Computed values

## NbTe2(20-1) (C2/m)/CrB4(001) (Pnnm)
r2SCAN+rVV10 results
separation work: 1.09 J/m^2
shortest interfacial contact distance: 2.32 Å
work function difference (NbTe2 minus CrB4): 0.240 eV

## P-4m2 AlInP2(100) [zincblende (110)] on R-3m RbTmS2(10-14)
r2SCAN+rVV10 results
separation work: 0.759 J/m^2
shortest interfacial contact distance: 2.31 Å
interface dipole (ID): 1.65 eV

## P-6m2 MoP(10-11) on P42/mnm FeGa3(111), fit 2
r2SCAN+rVV10 results
remark: this method failed a lab check: work of separation
separation work: 2.69 J/m^2

## C2/c Li3TaO4(001) on Pm-3m RbMnF3(100)
r2SCAN+rVV10 results
separation work: 1.49 J/m^2
shortest interfacial contact distance: 2.05 Å
interface dipole (ID): 0.620 eV

## Cu(100) (Fm-3m)/CaWO4(101) (I41/a), lattice match 3
r2SCAN+rVV10 results
remark: this method failed a lab check: work of separation
separation work: 0.694 J/m^2

## Pm-3m TiRu(100) on Im-3m Mo(100), fit 4
r2SCAN+rVV10 results
separation work: 6.74 J/m^2
shortest interfacial contact distance: 2.77 Å
work function difference (TiRu minus Mo): 0.0302 eV

## ZnGa2Se4(100) (I-4)/InGaP2(001) (P-4m2) [zincblende (100)]
r2SCAN+rVV10 results
separation work: 0.485 J/m^2
shortest interfacial contact distance: 2.65 Å
interface dipole (ID): 0.875 eV

## Sb2Te3(0001) (R-3m)/SnO2(101) (P42/mnm)
r2SCAN+rVV10 results
separation work: 0.451 J/m^2
shortest interfacial contact distance: 2.82 Å
interface dipole (ID): -1.07 eV

## Li(110) (Im-3m)/Ta2N(11-2-1) (P-31m), lattice match 2
r2SCAN+rVV10 results
separation work: 2.30 J/m^2
shortest interfacial contact distance: 1.98 Å
work function difference (Li minus Ta2N): -0.880 eV

## CaGe2O5(100) (P-1)/ZrO2(101) (P42/nmc)
r2SCAN+rVV10 results
separation work: 1.25 J/m^2
shortest interfacial contact distance: 2.07 Å
interface dipole (ID): -0.496 eV

## GeS(100) (Pnma)/AlInP2(100) (P-4m2) [zincblende (110)]
r2SCAN+rVV10 results
separation work: 0.409 J/m^2
shortest interfacial contact distance: 2.38 Å
interface dipole (ID): -0.281 eV

## HgCdO2(100) (C2/m)/SrHBr(001) (P4/nmm)
r2SCAN+rVV10 results
separation work: 0.380 J/m^2
shortest interfacial contact distance: 2.80 Å
interface dipole (ID): -0.214 eV

## P63/mmc Cd(0001) on Fm-3m Na2O(111)
r2SCAN+rVV10 results
remark: this method failed a lab check: work of separation
separation work: 0.508 J/m^2

## TiTc(110) (Pm-3m)/Mo(110) (Im-3m), lattice match 2
r2SCAN+rVV10 results
separation work: 5.73 J/m^2
shortest interfacial contact distance: 2.61 Å
work function difference (TiTc minus Mo): -0.103 eV

## AlInN2(110) (Pmc21) [wurtzite (10-10)]/Cs2S(101) (Pnma)
r2SCAN+rVV10 results
separation work: 0.943 J/m^2
shortest interfacial contact distance: 2.45 Å
interface dipole (ID): 2.10 eV

## Nb5Se4(100) (I4/m)/ZnSe(110) (F-43m)
r2SCAN+rVV10 results
remark: this method failed a lab check: work of separation
separation work: 0.195 J/m^2

## GeTe(100) (Fm-3m)/AgSbF6(100) (Ia-3)
r2SCAN+rVV10 results
separation work: 0.609 J/m^2
shortest interfacial contact distance: 2.69 Å
interface dipole (ID): -1.14 eV

## InF3(01-12) (R-3c)/Mg3P2O8(011) (P21/c)
r2SCAN+rVV10 results
separation work: 1.00 J/m^2
shortest interfacial contact distance: 1.92 Å
interface dipole (ID): -1.22 eV

## HfSe3(001) (P21/m)/C(100) (Fd-3m), lattice match 2
r2SCAN+rVV10 results
separation work: 0.673 J/m^2
shortest interfacial contact distance: 1.96 Å
interface dipole (ID): -0.426 eV

## Pa-3 MgTe2(110) on F-43m CdS(110)
r2SCAN+rVV10 results
separation work: 0.587 J/m^2
shortest interfacial contact distance: 2.45 Å
interface dipole (ID): -0.312 eV

## Zr2InN(10-10) (P63/mmc)/TiN(100) (Fm-3m)
r2SCAN+rVV10 results
separation work: 1.10 J/m^2
shortest interfacial contact distance: 2.25 Å
work function difference (Zr2InN minus TiN): 0.978 eV

## W2C(010) (Pbcn)/MgPdF6(01-12) (R-3)
r2SCAN+rVV10 results
remark: this method failed a lab check: work of separation
separation work: 4.75 J/m^2

## VH2(111) (Fm-3m)/GaAs(111)B (F-43m)
r2SCAN+rVV10 results
remark: this method failed a lab check: work of separation
separation work: 1.06 J/m^2

## Mg2Sn(110) (Fm-3m)/BiVO4(11-1) (C2/c)
r2SCAN+rVV10 results
separation work: 1.41 J/m^2
shortest interfacial contact distance: 1.95 Å
interface dipole (ID): 0.483 eV

## Mg2NF(001) (I41/amd)/Ga2O3(100) (C2/m)
r2SCAN+rVV10 results
separation work: 1.83 J/m^2
shortest interfacial contact distance: 1.99 Å
interface dipole (ID): -0.944 eV

## RuP2(010) (Pnnm)/FeAs2(010) (Pnnm), lattice match 3
r2SCAN+rVV10 results
separation work: 3.62 J/m^2
shortest interfacial contact distance: 2.26 Å
interface dipole (ID): 0.359 eV

## CdZnTe2(100) (P-4m2) [zincblende (110)]/AlNbO4(001) (C2/m)
r2SCAN+rVV10 results
separation work: 0.230 J/m^2
shortest interfacial contact distance: 2.37 Å
interface dipole (ID): 0.465 eV

## NbRu(101) (P4/mmm)/Cr3C(010) (Pnma), lattice match 2
r2SCAN+rVV10 results
separation work: 5.46 J/m^2
shortest interfacial contact distance: 2.34 Å
work function difference (NbRu minus Cr3C): -0.282 eV

## ZrNi3(10-10) (P63/mmc)/BaZrN2(001) (P4/nmm)
r2SCAN+rVV10 results
remark: this method failed a lab check: work of separation
separation work: 2.13 J/m^2

## P63/mmc Ti2GaC(0001) on P63/mmc MoS2(0001), fit 2
r2SCAN+rVV10 results
remark: this method failed a lab check: work of separation
separation work: 2.18 J/m^2

## ZrSe2(0001) (P-3m1)/Mg3Sb2(0001) (P-3m1)
r2SCAN+rVV10 results
separation work: 0.533 J/m^2
shortest interfacial contact distance: 2.79 Å
interface dipole (ID): 1.51 eV

## NbN(10-10) (P-6m2)/SrTl(110) (Pm-3m)
r2SCAN+rVV10 results
separation work: 1.61 J/m^2
shortest interfacial contact distance: 2.45 Å
work function difference (NbN minus SrTl): 2.28 eV